r2SCAN on HSE06 geometries run on Si, substitutional Cr impurity (CrSi), charge -1, spin 3/2, about C3v symmetry, nucleus: Si with 4 Si at 2.32 to 2.36 Å, 3.8 Å from the atom with the most spin, mean of 3 alike (remark: the isotropic part lacks core polarization) finished: ²⁹Si isotropic hyperfine coupling constant = -3.61 MHz, ²⁹Si dipolar hyperfine coupling T (A∥ = a_iso + 2T) = 0.20 MHz